Calculated properties

We ran HISS on hexagonal GaInPd2Ti2 [#187] and found that its density of states within about 0.4 eV of the Fermi level is 0.471 states/eV per atom. When tetragonal Ga3RhSc4 [#123] is calculated with PBEsol, the formation energy is -0.7 eV/atom.